Simulation summary

| Crystal | Symmetry | Method | Remark | Formation energy from the elements [eV per atom] |
|---|---|---|---|---|
| Hf2SnS3Se3 | P3m1 | LAK | doubtful: it includes the strain energy of another functional's geometry | -1.21 |